Task: estimate the PBEsol result for Fr2NaGaF6 [Fm-3m].
Answer: mean electronic dielectric constant ε_∞ 2.518, n_avg (long-wavelength limit, mean over directions) 1.587 and optical anisotropy Δn (n_e − n_o) 0.000

Task: estimate the PBEsol result for Ir2Ru [Immm, No. 71].
Answer: room-temperature resistivity 6.5 uOhm cm

Q: What does HSE06 give for YGaCO [R-3m]?
A: The calculated bandgap energy is 1.58 eV.

Q: What does rSCAN give for V6RhGa [Pm-3, No. 200]?
A: The atomic volume is 13.3 Å^3/atom.